Calculations on the etch step (*GeCl)(*Si)2SiCl + Cl2(g) → (*Si)2SiCl2 + *GeCl2 (Cl2 breaking the Si-Ge dimer bond) on Si$_{0.5}$Ge$_{0.5}$(100)-2×1 with one Cl saturating the dangling bond of each dimer atom (initial d(Si–Cl) = 2.05 Å, d(Si–Si) = 2.34 and 2.36 Å, d(Si–Ge) = 2.47 Å at the reacting Si, 2.47 Å bond cleaved, 1.22 nm² supercell) with r²SCAN+rVV10 (remark: a state is metallic, and so sensitive to the k-mesh; its k-points omit Γ, so the gap may be too wide; one random arrangement of the alloy) yield a calculated thin-slab bandgap (transition state, surface states included) of 0.00 eV. With G0W0@ωB97X-D3(BJ)//ωB97X-D3(BJ), we obtain for gaseous Ta(NtBu)(NMe2)2 (name: (tert-butylimido)bis(dimethylamido)tantalum) (remark: not checked against measurements) a BE of occupied level 25 (levels counted from the highest, degeneracies grouped) of 25.9 eV and a BE of occupied level 26 (levels counted from the highest, degeneracies grouped) of 27.2 eV. With r²SCAN ΔSCF on r²SCAN+rVV10 geometries, we obtain for an N atom (in C6H18HfN3; bonded to 2 C and Hf) of reacted HfCp(NMe2)3 (split into C6H18HfN3 (on Si and Ti) and C5H5 (on Ti)) on clean (001)-oriented C54 TiSi$_{2}$ surface (surface concentration Γ = 0.64 nm⁻²) (remark: not checked against measurements; the thin slab distorts; the surface is metastable, as it has a lower form; other products may be lower; the hole is probably overscreened in this small cell; a charge-transfer final state, so the main line may lie higher) a core-level N 1s binding-energy shift (relative to N bonded to 2 C and Hf in gaseous HfCp(NMe2)3, a mean over 3 such atoms, after adding the adsorbate-free surface's work function) of -0.97 eV and a final-state (screening) part of the N 1s shift (relative to N bonded to 2 C and Hf in gaseous HfCp(NMe2)3, a mean over 3 such atoms, after adding the adsorbate-free surface's work function) of -1.71 eV. Calculations on zirconium mononitride (ZrN) (space group Fm$\bar{3}$m, No. 225) (under uniaxial tension along [110], all other stress components relaxed) with r2SCAN meta-GGA (remark: past the first instability in r2SCAN) yield a deformation energy ΔE at 22.5% strain in tension of 451.9 meV atom⁻¹, a deformation energy ΔE at 25% strain in tension of 526.6 meV atom⁻¹, a deformation energy ΔE at 27.5% strain in tension of 601.8 meV atom⁻¹, a deformation energy ΔE at 30% strain in tension of 677.4 meV atom⁻¹, a deformation energy ΔE at 32.5% strain in tension of 753.4 meV atom⁻¹ and a deformation energy ΔE at 35% strain in tension of 829.7 meV atom⁻¹. Calculations on interstitial C diffusion in zirconium diboride (ZrB$_{2}$) (space group P6/mmm, No. 191) (on the way C takes a site of B and pushes that atom out, at the highest saddle for diffusion within the (001) plane, C next to 2 B, host B displaced off the lattice sites) with r2SCAN meta-GGA yield a q$_{Bader}$(C) of -2.49 e and a carbon atomic volume V from Bader partitioning of 11.2 Å³. With r2SCAN meta-GGA, we obtain for the O-decorated V_N near the interface between SiO$_{2}$ and GaN(1$\bar{1}$00) (0.5 Å deep in GaN, measured from interface 1) (remark: one site in one model; includes a wider rearrangement of the stack; not checked against measurements) a final-minus-initial energy of the passivation reaction, exchanging atoms with molecular O$_{2}$, at E$_{F}$ = E$_{v}$ + E$_{g}$/2 of GaN of -4.79 eV and a passivation reaction energy (negative if exothermic) from H2O, releasing H2 (Fermi level at mid-gap of GaN) of -2.31 eV. With HSE06 ΔSCF on r²SCAN+rVV10 geometries, we obtain for a surface Ga atom (bonded to 3 N, and to O of the adsorbate; 0.1 Å above the adsorbate-free surface's top heavy atom) beside reacted iPrOH (split into C3H7O (on Ga) and H (on N)) on bare GaN(10-10) (coverage 1.01 per nm²) (remark: its lab check passed, but had no case like this; its calibration, in a metal, may not carry over; other products may be lower) a binding energy E$_{b}$ of the gallium 2p3/2 level with respect to the vacuum level of the surface without adsorbates (calibrated to one measured line) of 1121.71 eV. With HSE06 hybrid DFT, we obtain for non-defect Zn-O bond near the interface of a-InGaZn$_{4}$O$_{7}$ covered by a-HfO$_{2}$ (1.9 Å into the amorphous InGaZn4O7 from interface 2, total charge 0, reaction: Zn-O + H2O → Zn-OH + H-O) (remark: one path at one site in one model; the top is that of the reactants' approach, before the bond breaks; not checked against measurements) an E$_{TS}$ relative to neutral site + H$_{2}$O(g) of 0.57 eV. With r2SCAN meta-GGA, we obtain for an O atom (bonded to 1 Ga and 3 Zn at 1.94 to 2.01 Å) in amorphous Ga-Zn-O with Ga:Zn = 1:1 (non-defective cell, melt-quench realization 7) (remark: such values missed their lab check; a learned potential made the glass) a ¹⁷O quadrupole coupling C_Q (eQV_zz/h) of -2.56 MHz and a quadrupolar asymmetry parameter η$_{Q}$ of 0.74. Calculations on Se on Si's site next to Se on Si's site in diamond cubic Si (space group Fd-3m) (charge +1, spin 1/2, about D3d symmetry, nucleus: Si with 3 Si at 2.32 to 2.35 Å and 1 Se at 2.40 Å, with the most spin, mean of 6 alike) with DD-PBE0 on HSE06 geometries (remark: probably depends on the cell's size; sensitive to the k-mesh; the isotropic part lacks core polarization) yield an isotropic part of the ²⁹Si hyperfine tensor of -12.8 MHz and an anisotropic part b of the silicon-29 hyperfine interaction (where A∥ = a + 2b) of -5.45 MHz. With PBEsol ΔSCF on r²SCAN+rVV10 geometries, we obtain for a surface Co atom (bonded to 7 Si, and to Nb of the adsorbate; 0.6 Å below the adsorbate-free surface's top heavy atom; one of 3 alike) beside reacted NbCl5 (split into Cl3Nb (on Co and Si) and 2 × Cl (on Si)) on Si-terminated bare CoSi$_{2}$(111) surface (outermost trilayer Si-Co-Si) (surface concentration Γ = 0.91 nm⁻²) (remark: its lab check passed, but had no case like this; other products may be lower) a Co 2p3/2 relative binding energy (substrate line set to zero) of -0.15 eV. With BEEF-vdW on rescaled rev-vdW-DF2 geometries, we obtain for inward diffusion of B at the stepped Ru(10-15) surface (1.0 B atoms/nm², from its most stable site on the surface to that up to 2.15 Å deep) (remark: not checked against measurements; the highest saddle may be that of a move along the surface; the saddle leads to a state with a displaced host atom) an effective barrier for the overall process, ZPE not included of 1.70 eV. With r²SCAN-D4//ωB97X-D3(BJ), we obtain for the gas-phase ion-pair formation e⁻ + BBr3(NHMe2) → BBr2(NHMe2)⁺ + Br⁻ + e⁻ (remark: not checked against measurements) a thermochemical onset at 0 K of 6.10 eV. With r2SCAN meta-GGA, we obtain for an In atom (bonded to 5 O; 3.76 Å from the defect) at an O vacancy (charge +2; the missing O was bonded to 4 In; nearest metals In at 2.4 Å, In at 2.4 Å, In at 2.4 Å, In at 2.5 Å and In at 3.1 Å) in amorphous In2O3 (remark: such values missed their lab check, which had only other elements; a learned potential made the glass) a C_Q (e²qQ/h) of ¹¹⁵In of 265 MHz and a quadrupolar asymmetry parameter η$_{Q}$ of 0.11. With r2SCAN meta-GGA, we obtain for an O atom (bonded to 2 In and 1 Ga at 1.91 to 2.19 Å) in amorphous In-Ga-O with In:Ga = 1:1 (non-defective cell, melt-quench realization 6) (remark: such values missed their lab check; a learned potential made the glass) a ¹⁷O quadrupole coupling C_Q (eQV_zz/h) of 3.29 MHz and a quadrupolar asymmetry parameter η$_{Q}$ of 0.27. Calculations on a surface O atom (bonded to 2 Hf, and to Hf of the adsorbate; 1.0 Å below the adsorbate-free surface's top heavy atom) beside reacted Hf(NMe2)4 (split into C6H19HfN3 (with H from the slab, on Hf and O) and C2H7N (with H from the slab, with no bond to the surface)) on hydroxyl-covered m-HfO$_{2}$($\bar{1}$11) with terminal OH at 2.3/nm², bridging OH at 2.3/nm² and H$_{2}$O at 2.3/nm² (surface concentration Γ = 0.76 nm⁻²) with r²SCAN+rVV10 (remark: other products may be lower) yield a minimum O–Hf bond length of 2.09 Å, a largest bond length d(O–Hf) of 2.17 Å and a surface–adsorbate O–Hf bond length of 2.01 Å. Calculations on the vacancy-Mg pair (VN–MgAl) in wurtzite aluminum nitride (space group P6$_{3}$mc, No. 186) (charge -1, spin 1/2, about Cs symmetry, nucleus: N with 4 Al at 1.87 to 1.91 Å, 4.87 Å from the atom with the most spin, mean of 2 alike) with HSE06 hybrid DFT yield a smallest-magnitude principal value of the ¹⁴N hyperfine tensor of 19.6 MHz, a ¹⁴N A-tensor eigenvalue of intermediate magnitude of 19.8 MHz, a ¹⁴N hyperfine A-tensor eigenvalue with the largest absolute value of 25.3 MHz and a core contribution to A$_{iso}$(¹⁴N) of -1.41 MHz. With HSE06 hybrid DFT, we obtain for one Cl atom replacing one O atom in a-Ga$_{2}$O$_{3}$ (O site, d(O–Ga) = 1.86, 1.94, 2.05, 2.08 Å in the pristine structure) (remark: a learned potential made the glass; not checked against measurements; one site in one model; includes a lasting rearrangement of the glass; a lower form of another sort isn't counted) a Fermi level, counted upwards from the conduction band minimum, at which the ion takes two electrons and parts into a neutral O vacancy and a distant ion (charge +1) of -0.46 eV. Calculations on interstitial Cr (Cr$_{\mathrm{i}}$) in c-boron nitride (electrically neutral) with r²SCAN + T-matrix and Boltzmann transport (remark: this method missed its lab check; may not be converged in the phonon mesh; rough, as an atom is too loosely held to be harmonic) yield a defect density required to reduce the lattice thermal conductivity by 10% at 300 K of 1.6e+18 cm⁻³ and a defect density required to reduce the lattice thermal conductivity by 50% at 300 K of 1.8e+19 cm⁻³. Calculations on O-deficient site (V_O) with 2 H added, close to the a-HfO$_{2}$/a-SiO$_{2}$ interface (a-HfO$_{2}$ side of interface 1, d = 2.7 Å) with HSE06 hybrid DFT (remark: one site in one model; not checked against measurements) yield a total energy gain from adding 2 free H atoms, charge state +1 throughout of 4.19 eV, a total energy gain from adding 2 free H atoms, charge state 0 throughout of 5.85 eV and an E$_{bind}$(2 H) referenced to free atoms, positive for binding, at E$_{F}$ = E$_{C}$ of a-HfO$_{2}$ of 7.25 eV. Calculations on a free-standing (001) slab of polar orthorhombic (Pca21) ZrO$_{2}$ with 6 cation layers (polar axis [001], 1×2 slab with 2 OH⁻ added to the positively poled face and 2 H⁺ to the negatively poled face, 1 Zr replaced by Be and 1 O removed per 53 Å² cell, Be in the outermost cation layer of the negatively poled face) with PBEsol on r²SCAN+rVV10 geometries (remark: the same calculation in r2SCAN+rVV10 missed its lab check; includes a rearrangement of a face with the dopants in the middle) yield a ΔE$_{seg}$(Be) relative to the middle of the film, < 0 if favorable of -1.209 eV per Be. With r2SCAN meta-GGA, we obtain for near-interfacial O_i defect in an a-SiO$_{2}$/a-InGaZnO$_{4}$ stack (1.8 Å into the amorphous InGaZnO4 from interface 1, bonded to 1 In + 1 Si + 1 Zn at charge +2, bonded to 1 In + 1 Si + 1 Zn at charge -2, Fermi level at the VBM of amorphous InGaZnO4, against O2 molecules) (remark: one site in one model; includes a wider rearrangement of the stack; the defect moves or rebonds away from this site; not converged with the cell's size; its depth differs with its charge; not checked against measurements) a ΔE$_{f}$, charge state -2 of 2.66 eV. Calculations on CH$_{3}$CH$_{2}$I* dissociation to C$_{2}$H$_{5}$* and I* on the Ir(111) surface at a Cp precoverage of 1.9 nm⁻² (surface cell area 1.61 nm²) with RPBE//rev-vdW-DF2 (remark: not checked against measurements; the layer has a lower arrangement that the search missed) yield a ΔE$_{r}$ (each adsorbed species calculated separately) of -0.93 eV. With B2GP-PLYP-D3(BJ)//ωB97X-D3(BJ), we obtain for the gas-phase dissociation SnF(hmds) → Sn(hmds) + F (hmds: bis(trimethylsilyl)amido) (remark: not checked against measurements) an energy required to break the bond at T = 0 K of 5.23 eV. With transition-state theory on r²SCAN+rVV10 with PBEsol's prefactor, we obtain for Hf adatom at a close-packed Nb(110) step (remark: this method missed its lab check on barriers; the program warned about an electronic state; the slab's magnetism may be an artefact) a terrace diffusion hop rate per path at 25 °C of 2e+08 s⁻¹, a terrace diffusion hop rate per path at 100 °C of 1.1e+09 s⁻¹, a terrace diffusion hop rate per path at 250 °C of 7.8e+09 s⁻¹ and a terrace diffusion hop rate per path at 400 °C of 2.3e+10 s⁻¹. Calculations on Ca-site co-substituted CaTiO$_{3}$ perovskite (1 La + 1 Na, 8-f.u. cell) (lowest-energy configuration found, zero stress, space group Pm, pseudocubic axes with a ≤ b ≤ c) with r²SCAN+rVV10 (remark: not checked against measurements; the perovskite cell's tilts and polarity may come from its cation order) yield a mean angle subtended at a shared anion by adjacent octahedral cations of 155.7 deg and a largest absolute difference between a cell angle and 90° of 0.6 deg. With r²SCAN+rVV10, we obtain for α-Al$_{2}$O$_{3}$(1$\bar{1}$02) (initially bare) at a coverage of 0.8 HBr/nm² (1.22 nm² surface cell) (remark: from a provisional projection) an average ICOHP of the H-O bonds for added H coordinated to 1 O of -8.58 eV and a mean ICOBI per H–O bond, added H with 1 O neighbors of 0.69. Calculations on a Si dangling bond back-bonded to two O atoms and one Si atom near the SiO$_{2}$/Si$_{0.75}$Ge$_{0.25}$(110) interface (Si$_{0.75}$Ge$_{0.25}$ strained to Si) (1.4 Å into the amorphous SiO2 from interface 1, total charge -1, reaction: Si-H → H in one of that atom's back bonds) with HISS + transition-state theory with a kT/h prefactor (remark: one path at one site in one model; the bonds that change differ from those named; the reactants have a lower arrangement; the same calculation in HSE06 missed its lab check) yield a log10 of the ZPE-corrected forward rate constant in s⁻¹ at 125 °C of 9.3 and a log10 of the ZPE-corrected forward rate constant in s⁻¹ at 400 °C of 11.0. With HSE06 ΔSCF, we obtain for a Si atom (bonded to 1 O at 1.61 Å, 2 N at 1.74 to 1.76 Å and 1 Cl at 2.04 Å; bonded to the added Cl; 1.8 Å into the amorphous Si4O5N2 from the interface) at a Si dangling bond (backed by two N and one O) with added Cl (charge 0; 2.3 Å into the amorphous Si4O5N2 from the interface) in a stack of Si4O5N2 on Si(001) (remark: atoms' shifts narrowly missed their lab check; one small model of the interface; the frozen core made Si's shifts 12% too large in test molecules) a Si 2p core-level shift relative to the same atom in the defect-free structure of 0.75 eV. With r²SCAN+rVV10, we obtain for the reaction Ge-Ge + HCl → Ge-Cl + H-Ge of one molecule with one Ge-Ge bond in amorphous-phase GeSe (transition state, at a typical 2.47 Å Ge–Ge bond, attacked Ge bonded to 2 Se and 2 Ge, leaving Ge to 2 Se and 2 Ge at 91°, 102° and 151° to the bond) (remark: a learned potential made the glass; the highest of 2 saddles; a higher saddle may lie on the way) an imaginary frequency (rest of the glass fixed) of 151 cm-1, a d(Ge_attacked–Ge_leaving) of 3.15 Å, a distance between the attacked Ge and the Cl of the molecule of 4.51 Å, a distance of the transferred hydrogen atom from the molecule's chlorine atom of 2.26 Å and a distance between the leaving Ge and the transferred H of 1.58 Å. With r²SCAN+rVV10, we obtain for the reaction Ge-Se + H2S → Ge-SH + H-Se of one molecule with one Ge-Se bond in amorphous GeSe2 (at one 2.39 Å bond picked as typical, with the attacked Ge bonded to 4 Se, and the leaving Se to 2 Ge at an angle of 80° to the bond, with the molecule beside it, before it reacts) (remark: a learned potential made the glass) a net Bader charge of the germanium atom under attack of 0.99 e, a leaving Se Bader charge of -0.47 e, a net atomic charge of the molecule's S from Bader analysis of 0.03 e and a q$_{Bader}$(transferred H) of 0.00 e. With binary-encounter-Bethe (BEB) theory on G0W0 levels//ωB97X-D3(BJ), we obtain for gaseous BMe(PH3) (name: methyl(phosphine)boron) (remark: not checked against measurements; a ground state's spin is unsure) an electron energy at the peak of the ionisation cross section of 60 eV.